{"formula": "Sc2SbTe", "sg": "P-6m2", "xc": "r2SCAN meta-GGA", "phonon-limited basal-plane resistivity at room temperature [μΩ·cm]": 26.96, "phonon-limited resistivity along the c axis at room temperature [μΩ·cm]": 17.33, "λ": 0.182, "electronic mean free path at room temperature [nm]": 10.13}
{"formula": "hcp magnesium", "sg": "P63/mmc", "xc": "DFT (PBEsol)", "phonon-limited basal-plane resistivity at room temperature [μΩ·cm]": 3.986, "phonon-limited resistivity along the c axis at room temperature [μΩ·cm]": 3.538, "λ": 0.242, "electronic mean free path at room temperature [nm]": 25.86, "experiment": "resistivity = 4.5 μΩ cm (hexagonal, single crystal, in the basal plane, 298 K), resistivity = 3.77 μΩ cm (hcp, along c, 293 K), electron–phonon coupling constant = 0.28 (point-contact (transport-like) lambda, free-electron model, point-contact spectroscopy)"}